{"compound": "CrCoAl₅", "space_group": "P4/mmm", "method": "r2SCAN", "absorption of a small sphere in water (400 to 700 nm) [μm²/μm³]": 13, "absorption of a small sphere in water (700 to 1350 nm) [μm²/μm³]": 6.0}
{"compound": "InTiIrO₆", "space_group": "P4₂nm", "method": "r2SCAN", "volume [Å³ per atom]": 11.3}
{"compound": "ScFe₄Zn", "space_group": "F4̄3m", "method": "r2SCAN", "interband ε2 (0.5 eV)": 69, "interband ε2 (0.75 eV)": 76, "interband ε2 (1 eV)": 50, "interband ε2 (1.25 eV)": 35, "interband ε2 (1.5 eV)": 32, "interband ε2 (2 eV)": 17}
{"compound": "MgCu₂Ga", "space_group": "P6₃/mmc", "method": "r2SCAN", "resistivity times mean free path along worst axis [×10⁻¹⁶ Ω m²]": 16.1}
{"compound": "K₄CdO₃", "space_group": "Cc", "method": "r2SCAN shifted to the HSE06 gap", "refractive index at long wavelengths": 1.75, "electronic permittivity": 3.05, "refractive index at 589 nm": 1.84, "birefringence at long wavelengths": 0.099, "birefringence at 589 nm": 0.148, "onset of direct absorption at 1 per μm [eV]": 2.62}
{"compound": "ordered K₀.₅Na₀.₅MnF₃", "space_group": "Cm", "method": "r2SCAN+U", "volume [Å³ per atom]": 13.8}
{"compound": "Mn2IrPt5", "space_group": "Pbam", "method": "r2SCAN", "nearest neighbours (Ir–Pt) [Å]": 2.72, "nearest neighbours (Mn–Pt) [Å]": 2.72, "nearest neighbours (Pt–Pt) [Å]": 2.74}
{"compound": "CaTiIr₂Ge", "space_group": "I4̄m2", "method": "r2SCAN", "unscreened plasma energy of free electrons [eV]": 3.57, "lowest plasmon [eV]": 14.85, "sunlight absorbed by an opaque piece [%]": 49, "daylight through a 10 nm film [%]": 24, "width of hyperbolic range [eV]": 0.00, "mean interband ε2 from 800 to 2500 nm": 23}
{"compound": "YScAg₂", "space_group": "P4/mmm", "method": "r2SCAN", "interband ε2 (3 eV)": 7.0, "interband ε2 (5 eV)": 5.8}
{"compound": "Ca₃Co(CN)₃", "space_group": "P6₃/m", "method": "r2SCAN", "field gradient Vzz (Ca) [×10²¹ V/m²]": 2.83, "field gradient's asymmetry (Ca)": 0.41, "quadrupole coupling size (Ca) [MHz]": 2.80, "highest NQR line (Ca) [MHz]": 0.589, "field gradient Vzz (Co) [×10²¹ V/m²]": 0.41, "field gradient's asymmetry (Co)": 0.00}
{"compound": "Na₂CuHgF₆", "space_group": "P2₁/c", "method": "r2SCAN+U", "mean Bader charge (Na) [e]": 0.91, "mean Bader charge (Cu) [e]": 1.41, "mean Bader charge (Hg) [e]": 1.30, "mean Bader charge (F) [e]": -0.76}
{"compound": "La₂Rh₂Ir₃B₄", "space_group": "Fmmm", "method": "r2SCAN", "elastic constant (C11) [GPa]": 416, "elastic constant (C12) [GPa]": 123, "elastic constant (C13) [GPa]": 115, "elastic constant (C22) [GPa]": 308, "elastic constant (C23) [GPa]": 147, "elastic constant (C33) [GPa]": 385}